First-principles data

RuW6C7 in P-6m2, No. 187 by DFT-PBEsol => net moment 0.00 μB per atom
Hf5ZnB8 in R-3m by DFT-r2SCAN => net moment 0.00 μB per atom